{"compound": "ZnSCl", "space_group": "P21/m", "method": "LDA", "remark": "doubtful: it includes the strain energy of another functional's geometry", "formation energy [eV/atom]": -0.82}
{"compound": "ordered In0.4Ga0.6As", "space_group": "R3m", "method": "LDA", "volume [Å³/atom]": 24.4}